First-principles data

Q: What does r2SCAN give for SrLa2Sn2 in P4/mbm?
A: The average net Bader charge per La atom is 1.16 e and the average net Bader charge per Sn atom is -1.64 e.

Q: What does r2SCAN give for In3Rh3Mg2 in Immm, #71?
A: The average net Bader charge per Mg atom is 1.51 e, the average net Bader charge per Rh atom is -1.30 e and the average net Bader charge per In atom is 0.29 e.

Task: estimate the r2SCAN+rVV10 result for Ca2Sc2Bi2As in I4/mmm.
Answer: average net Bader charge per Ca atom 1.41 e, average net Bader charge per Sc atom 1.51 e, average net Bader charge per Bi atom -1.89 e and average net Bader charge per As atom -2.06 e

Task: estimate the r2SCAN result for SnMgBa in P4/nmm, #129.
Answer: average net Bader charge per Ba atom 1.18 e, average net Bader charge per Mg atom 1.41 e and average net Bader charge per Sn atom -2.58 e

Q: What does r2SCAN give for CdMgS2 in P-4m2, #115?
A: The average net Bader charge per Mg atom is 1.68 e, the average net Bader charge per Cd atom is 0.93 e and the average net Bader charge per S atom is -1.30 e.

Q: What does r2SCAN give for GaPd2Sr2 in Fdd2, #43?
A: The average net Bader charge per Sr atom is 1.30 e, the average net Bader charge per Pd atom is -1.14 e and the average net Bader charge per Ga atom is -0.32 e.

Task: estimate the r2SCAN+U result for FeGeSbO6 in P42nm, #102.
Answer: average net Bader charge per Fe atom 2.00 e, average net Bader charge per Ge atom 2.58 e, average net Bader charge per Sb atom 3.11 e and average net Bader charge per O atom -1.28 e

Q: What does r2SCAN give for L12 LaPb3 in Pm-3m?
A: The average net Bader charge per La atom is 1.36 e and the average net Bader charge per Pb atom is -0.45 e.

Q: What does r2SCAN give for Ir2Rh2Ni in Immm, #71?
A: The average net Bader charge per Ni atom is 0.30 e, the average net Bader charge per Rh atom is 0.04 e and the average net Bader charge per Ir atom is -0.19 e.

Q: What does r2SCAN give for Au4Mg2Ca2Ba3 in P-3m1, #164?
A: The average net Bader charge per Ba atom is 1.20 e, the average net Bader charge per Ca atom is 1.27 e, the average net Bader charge per Mg atom is 1.03 e and the average net Bader charge per Au atom is -2.05 e.

Task: estimate the r2SCAN+U result for VLiRb2Cl6 in C2/m, #12.
Answer: average net Bader charge per Rb atom 0.89 e, average net Bader charge per Li atom 0.91 e, average net Bader charge per V atom 1.79 e and average net Bader charge per Cl atom -0.75 e

Q: What does r2SCAN give for Nb4Zr2C3Sb3 in C2/c, #15?
A: The average net Bader charge per Zr atom is 1.67 e, the average net Bader charge per Nb atom is 1.32 e, the average net Bader charge per C atom is -1.96 e and the average net Bader charge per Sb atom is -0.91 e.

Q: What does r2SCAN give for Bi2Rh4La3Sb2 in P-3m1, #164?
A: The average net Bader charge per La atom is 1.50 e, the average net Bader charge per Rh atom is -0.91 e, the average net Bader charge per Bi atom is 0.13 e and the average net Bader charge per Sb atom is -0.57 e.

Task: estimate the r2SCAN result for Pt2PdRh8 in C2/m, #12.
Answer: average net Bader charge per Rh atom 0.07 e, average net Bader charge per Pd atom -0.08 e and average net Bader charge per Pt atom -0.26 e

Task: estimate the r2SCAN result for RuAs3 in P-1, #2.
Answer: average net Bader charge per Ru atom 0.07 e and average net Bader charge per As atom -0.02 e

Task: estimate the r2SCAN+rVV10 result for YSb2 in Pnma.
Answer: average net Bader charge per Y atom 1.65 e and average net Bader charge per Sb atom -0.82 e

Task: estimate the r2SCAN result for ScMg2Ge in P4/mmm.
Answer: average net Bader charge per Sc atom 1.23 e and average net Bader charge per Ge atom -2.73 e

Q: What does r2SCAN give for SnRh2LaAs in P4/nmm, #129?
A: The average net Bader charge per La atom is 1.62 e, the average net Bader charge per Rh atom is -0.73 e, the average net Bader charge per Sn atom is 0.17 e and the average net Bader charge per As atom is -0.33 e.

Task: estimate the r2SCAN+U+rVV10 result for TiTlNa2Br6 in P1, #1.
Answer: average net Bader charge per Na atom 0.88 e, average net Bader charge per Tl atom 0.69 e, average net Bader charge per Ti atom 1.82 e and average net Bader charge per Br atom -0.71 e

Q: What does r2SCAN+rVV10 give for InY4Te3 in Cmmm, #65?
A: The average net Bader charge per Y atom is 1.65 e, the average net Bader charge per In atom is -2.04 e and the average net Bader charge per Te atom is -1.51 e.

Task: estimate the r2SCAN result for GaCu2CaS4 in I-42m, #121.
Answer: average net Bader charge per Ca atom 1.56 e, average net Bader charge per Cu atom 0.61 e, average net Bader charge per Ga atom 1.31 e and average net Bader charge per S atom -1.02 e

Task: estimate the r2SCAN+U result for Np2K2O7 in Imma, #74.
Answer: average net Bader charge per K atom 0.88 e, average net Bader charge per Np atom 2.87 e and average net Bader charge per O atom -1.07 e

Task: estimate the r2SCAN result for RbCmO2 in R-3m.
Answer: average net Bader charge per Rb atom 0.80 e, mean net atomic charge of curium from Bader analysis 2.01 e and average net Bader charge per O atom -1.41 e

Q: What does r2SCAN give for MgSe2 in R-3m, #166?
A: The average net Bader charge per Mg atom is 1.67 e and the average net Bader charge per Se atom is -0.83 e.

Q: What does r2SCAN give for AuYSr in P4/nmm, #129?
A: The average net Bader charge per Sr atom is 1.25 e, the average net Bader charge per Y atom is 1.44 e and the average net Bader charge per Au atom is -2.69 e.

Task: estimate the r2SCAN result for AlInPd2Ni2Hf2 in P-4m2, #115.
Answer: average net Bader charge per Hf atom 1.66 e, average net Bader charge per Ni atom -0.92 e, average net Bader charge per Pd atom -1.46 e, average net Bader charge per In atom 0.12 e and average net Bader charge per Al atom 1.32 e

Task: estimate the r2SCAN+U result for PuAgNaCl5 in C2/c, #15.
Answer: average net Bader charge per Na atom 0.90 e, average net Bader charge per Ag atom 0.61 e, average net Bader charge per Pu atom 2.07 e and average net Bader charge per Cl atom -0.72 e

Task: estimate the r2SCAN result for Y2AuAl in P4/mmm.
Answer: average net Bader charge per Y atom 1.58 e, average net Bader charge per Au atom -1.85 e and average net Bader charge per Al atom -1.32 e

Q: What does r2SCAN give for In2ZnY6 in P-62m, #189?
A: The average net Bader charge per Y atom is 1.20 e, the average net Bader charge per Zn atom is -2.60 e and the average net Bader charge per In atom is -2.30 e.

Q: What does r2SCAN+rVV10 give for NiCs2Sb2 in Cmcm, #63?
A: The average net Bader charge per Cs atom is 0.70 e, the average net Bader charge per Ni atom is -0.22 e and the average net Bader charge per Sb atom is -0.59 e.

Q: What does r2SCAN+rVV10 give for Mg2ICl3 in P-3m1, #164?
A: The average net Bader charge per Mg atom is 1.73 e, the average net Bader charge per I atom is -0.78 e and the average net Bader charge per Cl atom is -0.89 e.

Q: What does r2SCAN give for Sr5(PO4)3F in P63/m?
A: The average net Bader charge per Sr atom is 1.69 e, the average net Bader charge per P atom is 3.86 e, the average net Bader charge per O atom is -1.60 e and the average net Bader charge per F atom is -0.86 e.